DFT results

In experiments on Y2O3 (Ia-3), the band gap is 5.6 eV (approximate value). With GW (G₀W₀@PBE), we obtain for Y2O3 in P6/mmm (started as P321) a theoretical lowest direct band-gap energy E_dir of 3.869 eV. With GGA-PBEsol, we obtain for trigonal Co2Cu in P-3m1 (under biaxial strain of +3% in the (0001) plane, other dimensions fixed) a magnetic moment of 1.09 μ_B/atom. Calculations on rhombohedral GaAlNSb in R3m with rev-vdW-DF2 yield a near-Fermi-level density of states (DOS, window half-width ≈ 0.2 eV) of 0.196 states/eV per atom. Calculations on hexagonal Li2InSi in P6_3/mmc (2 GPa) with r²SCAN yield a near-Fermi-level density of states (DOS, window half-width ≈ 0.2 eV) of 0.405 states/eV per atom. With optB88-vdW, we obtain for SrBa2F6 in P-3m1 (+3.38% shear strain between [0001] and [11-20]) an electron band mass of 0.48 m0. Calculations on Mg6WTeO12 in R-3 with GGA-PBEsol yield a cell volume per atom of 11.0 Å^3/atom. With GGA-PBEsol, we obtain for monoclinic MgCd2SeTe2 in Cm (+1.5% [010] uniaxial strain) a cell volume per atom of 31.8 Å^3/atom. With GGA-PBE, we obtain for monoclinic GeSi2N4 in Cc (under biaxial strain of -2% in the (001) plane) a lattice constant a of 6.446 Å, a b lattice parameter of 9.205 Å, a lattice parameter c of 5.727 Å, a mass density of 4.362 g/cm^3, an average nearest-neighbour interatomic distance of 1.747 Å and a minimum first-shell coordination distance d_min of Ge of 1.817 Å. With GGA-PBEsol, we obtain for tetragonal SnGeTe2 in P4/mmm (under biaxial strain of -1% in the (100) plane) a lattice parameter c of 6.061 Å, a mass density of 6.571 g/cm^3, an average nearest-neighbour interatomic distance of 3.031 Å, a minimum first-shell coordination distance d_min of Sn of 3.031 Å, a d_max from Sn to its first coordination shell of 3.051 Å and an out-of-plane strain ε_⊥ for the (100) orientation of 0.888 %. With AM05, we obtain for monoclinic HfNbN2 in P2/m a near-Fermi-level density of states (DOS, window half-width ≈ 0.4 eV) of 0.428 states/eV per atom. With RPBE, we obtain for a 2D slab of GaSb (remark: doubtful) a near-Fermi-level density of states (DOS, window half-width ≈ 0.2 eV) of 0.225 states/eV per atom. Calculations on orthorhombic ScVGa2 in Pmmm with MACE-MPA-0 (machine-learned potential) yield a lowest optical phonon frequency at Γ (imaginary shown as negative) of 92.86 cm⁻¹.